Calculated properties

Calculations on a nanosheet of ZrSe3 (+0.8% equibiaxial in-plane strain) with r2SCAN meta-GGA yield an electron affinity of 4.93 eV.